Within r2SCAN+rVV10, a freestanding 6-cation-layer (100) slab cleaved from bulk C2/m β-Ga2O3 (indexed on a 12.2 × 3.0 × 5.8 Å cell, 2×1 cell, with 1 × (3 O replaced by 2 N) on each face per 35 Å² cell) (remark: not checked against measurements; the k-mesh can miss a band edge) is found to have an electron affinity (from the bulk band edge, mean of both faces) of 5.14 eV.
The etch step (*O)3Si(CH3) + O(g) → (*O)3Si(CH2•) + OH(g) (O• taking H) on hydroxylated (101) surface of α-cristobalite SiO2 with 4.9 single silanol groups nm⁻² (1.63 nm² slab cell) was studied in transition-state theory on ωB97M-V//r2SCAN+rVV10 (remark: r2SCAN+rVV10 missed its lab check on barriers; semilocal DFT tends to lower or remove radicals' barriers), where its log10 of the rate of crossing the barrier in s⁻¹ (from the gas at 1 Torr, per free site, 25 °C) equals 2.5, its log10 of the rate of crossing the barrier in s⁻¹ (from the gas at 1 Torr, per free site, 250 °C) equals 3.2, its log10 of the rate of crossing the barrier in s⁻¹ (from the gas at 1 Torr, per free site, 600 °C) equals 3.6 and its log10 of the rate constant of crossing the barrier in s⁻¹ (from the adsorbed state, 25 °C) equals 8.6.
Within r²SCAN, an interstitial Ag atom in NiSi (nickel silicide) in Pnma, orthorhombic (remark: not checked against measurements; it pushes an atom of Ni off its site) is found to have a solution energy (against bulk Ag) of 2.83 eV.
Within r²SCAN, an O atom (neighbours Zn at 1.94 Å (which has 5 O), Zn at 2.01 Å (4 O), In at 2.13 Å (5 O), Zn at 2.14 Å (4 O); 2.44 Å from the defect) at interstitial H (charge -1; as H on metal; nearest metals Zn at 1.6 Å, Zn at 1.7 Å, Ga at 2.7 Å, In at 2.9 Å and In at 3.3 Å) in amorphous InGaZnO4 (cooled at 3 K/ps) (remark: not checked against measurements; a learned potential made the glass; usually not the lowest form at this charge; without the cell's charged background, about 0.2 eV higher per unit of positive charge; with the core hole its sign may differ) is found to have an initial-state O 1s binding-energy shift (relative to its element's mean in the defect-free film) of -0.47 eV and an initial-state O 1s binding-energy shift (relative to the same atom without the defect) of -0.70 eV.
Within DD-PBE0 on HSE06 geometries, the Mg–H complex (Mg_{Al}–H_{i}) in alpha-Al2O3 in R-3c, rhombohedral (charge -1, spin 1/2, about C3 symmetry, nucleus: Mg with 1 H at 1.90 Å and 6 O at 1.99 to 2.07 Å, part of the defect, 1.9 Å from the atom with the most spin) (remark: this charge is never the stable one) is found to have a quadrupole coupling eQVzz/h of ²⁵Mg of 0.51 MHz and a net spin on the atom (in its Voronoi cell) of 0.006 electrons.
Within vdW-DF2, GeH4 adsorbate on the clean (0001) surface of ruthenium (coverage 0.99 per nm², reacted: split into GeH (on Ru) and 3 × H (on Ru), 3 Ge-H bonds opened) (remark: the same calculation in r2SCAN+rVV10 missed its lab check) is found to have a reactive adsorption energy from the gas (negative if exothermic) of -2.43 eV.
Within ωB97M-V//r2SCAN+rVV10, the reaction OH* + aniline → NHPh* + H2O on a-TiO2 with an OH site density of 4.1 sites/nm² (in-plane cell area 1.46 nm²) (remark: r2SCAN+rVV10 missed its lab check on barriers; one patch of a glass that a learned potential made) is found to have an activation barrier (from the adsorbed state) of 1.28 eV and a transition-state energy (relative to the separated reactants) of -0.09 eV.
Within scalar-relativistic Hartree-Fock, a single gas-phase pair of neutral P and W atoms (lowest state found, impact parameter b = 0, vs. E_cm) (remark: not checked against measurements) is found to have a distance of closest approach (at 1000 eV) of 0.572 Å and a distance of closest approach (at 3000 eV) of 0.4026 Å.
Within r2SCAN+rVV10, the reaction Ru(EtCp)* + H2 → RuH* + EtCpH on AlN(0001), with NH2 on three in four of the top Al atoms and NH3 on the rest, carrying the product of N-H* + Ru(EtCp)2 → N-Ru(EtCp)* + EtCpH (1.00 nm² cell) (remark: not checked against measurements; the polar slab has an unscreened field; the precursor's own reaction is doubtful; the reference surface relaxed to a lower form) is found to have a reaction energy (from the separated reactants to the adsorbed products) of 0.96 eV.
non-polar orthorhombic (Pbcn) HfO2 with Ca on 3.12% of the cation sites, compensating vacancies on 1.56% of the O sites and uncompensated vacancies on 1.56% of the O sites (0 GPa, Hf31CaO62 quasirandom supercell, single configuration) was studied in r2SCAN+rVV10 (remark: not checked against measurements), where its energy relative to the polar Pca21 phase equals 91.7 meV per formula unit.
Within r2SCAN+rVV10 on rescaled rev-vdW-DF2 geometries, subsurface interstitial Cl under the Si-terminated tetragonal WSi2(112) surface (1.2 Cl atoms/nm², most stable site 2.15 to 4.3 Å deep) (remark: the same calculation in rev-vdW-DF2 missed its lab check on pure metals; metastable, as a structure with a displaced host atom lies lower) is found to have an absorption energy (Cl taken from gaseous HCl minus ½ H2, negative if exothermic) of 8.74 eV and an energy relative to Cl on the surface of 10.44 eV.
Within r2SCAN+rVV10//rev-vdW-DF2, the reaction CH3CCH* → CH3CC* + H* on Al-terminated γ-TiAl(110) (remark: not checked against measurements; the slab's lower magnetic state isn't used) is found to have a reaction energy (each species adsorbed separately) of -0.36 eV.
Within PBE0-D3(BJ)/SMD//B3LYP-D4, the aqueous cleavage of the Si-C bond of Si(OSiH3)3-CH3 (a cluster model of a low-k organosilicate) by acid hydrolysis with H3O⁺ (3 further explicit waters, etchant at 1 mol/L, direct path with no adduct) (remark: this method missed its lab check; probably too high, as the hydronium must stay beside the bond) is found to have a Gibbs energy of the reactant complex relative to the separated reactants (25 °C) of 37.8 kJ/mol, a Gibbs energy of the transition state relative to the separated reactants (Si-O forms, Si-C breaks and 3 H transfers, 25 °C) of 200.9 kJ/mol and a Gibbs energy of the product complex relative to the separated reactants (25 °C) of -37.1 kJ/mol.
Within r2SCAN + spin-orbit coupling, ZrRuSi (zirconium ruthenium silicide) in P-62m, hexagonal (at the r2SCAN equilibrium geometry) is found to have a product ρλ of resistivity and mean free path (constant mean free path, along a) of 42.0 ×10⁻¹⁶ Ω m², a product ρλ of resistivity and mean free path (constant mean free path, along c) of 6.70 ×10⁻¹⁶ Ω m² and a product ρλ of resistivity and mean free path (constant mean free path, from the conductivity's mean over directions) of 15.2 ×10⁻¹⁶ Ω m².
Within HSE06-D3(BJ)//r2SCAN+rVV10, trichloro(cyclopentadienyl)hafnium adsorbed on a full inhibitor layer of (dimethylamino)trimethylsilane (bound by SiMe3(NMe2) + H* → SiC3H9* + C2H7N; 2.5 per nm²), less one molecule per cell, on a-HfO2 with an OH site density of 6.7 sites/nm² (in-plane cell area 1.19 nm²) (remark: not checked against measurements; includes a rearrangement of the surface; one patch of a glass that a learned potential made) is found to have a molecular adsorption energy (negative if bound) of -1.51 eV.
the gas-phase encounter complex of CH3CH2SH and Si(O)(OSiH3)3 leading to CH2CH2SH and Si(OH)(OSiH3)3 (doublet; second reactant: a molecular model of a non-bridging oxygen, which is an Si-O radical; surface modeled: silica) was studied in ωB97X-D3(BJ), where its entropy at 298 K and 1 bar relative to the separated reactants equals -204.5 J/(mol K), its S-O distance (additional bond between the two reactants) equals 2.23 Å, its S-O Mayer bond order (additional bond between the two reactants) equals 0.43, its total Hirshfeld charge on the first reactant's atoms equals 0.40 e and its net spin population on the first reactant's atoms equals 0.50.
Within LAK on r2SCAN geometries, an O atom (bonded to 2 In and 2 Zn; 3.32 Å from the defect) at an O vacancy holding one H (charge -1; as H on metal; the missing O was bonded to 1 In, 1 Ga and 1 Zn; nearest metals Ga at 1.4 Å, In at 1.8 Å, Zn at 2.2 Å, In at 3.2 Å and Zn at 3.3 Å) in amorphous InGaZnO_x (In/Ga/Zn molar ratio 4/2/3) (remark: such values missed their lab check; a learned potential made the glass; it may ionize in a larger cell; metals trap two of the electrons, and in HSE06 such forms are almost never as stable as charge +1) is found to have a quadrupole coupling C_Q of ¹⁷O of 2.06 MHz.
Within rev-vdW-DF2//r2SCAN+rVV10, an inhibitor layer of butyltrihydroxysilane (bound by Si(nBu)(OH)3 → SiC4H11O3* + ½ H2) on clean Cu(111) (in-plane cell area 1.48 nm²) (remark: r2SCAN+rVV10 missed its lab check on layers' densities and losses) is found to have a reaction energy per added molecule (from 0 to 0.7 per nm²) of -0.73 eV, a reaction energy per added molecule (from 0.7 to 1.3 per nm²) of -1.06 eV, a reaction energy per added molecule (from 1.3 to 2 per nm²) of -1.22 eV, a reaction energy per added molecule (from 2 to 2.7 per nm²) of -0.91 eV, a reaction energy per added molecule (from 2.7 to 3.4 per nm²) of -1.42 eV and a reaction energy per added molecule (from 3.4 to 4 per nm²) of -1.04 eV.
Within ωB97M-V//ωB97X-D3(BJ), electron-impact ion-pair formation from gas-phase BFCl2 giving BCl2⁺ and F⁻ (remark: not checked against measurements) is found to have a thermochemical threshold energy at 0 K of 11.03 eV.
Within r2SCAN+rVV10, the etch step (*N)SiF3 + HF(g) → *NH + SiF4(g) (HF breaking the last Si-N back bond; once the site has reacted with 2 HF) on a-Si3N4 (4.3 F nm⁻², 4.3 NH nm⁻²) (initial d(Si-F) = 1.57, 1.58, 1.58 Å and d(Si-N) = 1.67 Å at the reacting Si, 1.67 Å bond broken, cell area 1.16 nm²) (remark: this method missed its lab check on barriers; its edge-sharing tetrahedra may be unusually reactive; one patch of a glass that a learned potential made; one site of one small amorphous model; the surface is metastable, as it has a lower form) is found to have an activation barrier (from the adsorbed state) of 0.92 eV, a transition-state energy (relative to the separated reactants) of 0.57 eV and a reverse barrier (from the adsorbed products) of 1.37 eV.
thermal ALD of CoSi2 on Si-terminated CoSi2(111) from Co(tmeda)Cl2, then Si2H6 (doses: 10 Pa for 2 s then 100 Pa for 10 s, with 5 s purges, tmeda: tetramethylethylenediamine) was studied in a mean-field microkinetic model on rev-vdW-DF2 (worse than guessing on published processes) (remark: this model missed its lab check; growth from the precursor alone may be false; the precursor already loosens a ligand as it lands; the model has no sink for the precursor's carbon, so any that stays limits growth; some by-products' volatility is assumed; saturation is unsure, as dense layers rebuild the surface; self-limited growth; the amount may depend on the film's assumed reach), where its net Co growth per cycle (200 °C) equals 12 atoms/nm², its net Si growth per cycle (200 °C) equals 23 atoms/nm², its net Co growth per cycle (300 °C) equals 14 atoms/nm², its net Si growth per cycle (300 °C) equals 28 atoms/nm², its net Co growth per cycle (400 °C) equals 16 atoms/nm² and its net Si growth per cycle (400 °C) equals 33 atoms/nm².
Within PBEsol (partly with r2SCAN force constants) + T-matrix and Boltzmann transport, a Cu-for-B substitution in cubic BAs in F-43m, cubic (charge state -2, free-carrier scattering neglected, defect concentration 1 × 10²⁰ cm⁻³, T = 300 K, RTA) (remark: the same calculation in r2SCAN missed its lab check on dopants that give free carriers) is found to have a phonon frequency (below which 50% of the heat is carried) of 3.2 THz and a phonon mean free path (below which 50% of the heat is carried) of 200 nm.
The C–Cr complex (C_{Si}–Cr_{i}) in c-Si (charge state 0, Cs symmetry) was studied in RPBE at r2SCAN's lattice (remark: further local modes may be missing), where its mean distance from C to 3 Si neighbours (for the defect's C, 64-site cell, one k-point) equals 1.955 Å.
aqueous Si-O scission with HF2⁻ as the etching species (Si(OH)3-OSiF3 cluster for SiO2) (microsolvated by 3 extra waters, 1 mol/L etchant, associative route) was studied in PBE0-D3(BJ)/SMD//B3LYP-D4 (remark: this method missed its lab check; the change with temperature is unreliable), where its log10 of the Eyring rate per bond in s⁻¹ (80 °C, 1 mol/L of etchant) equals 6.5.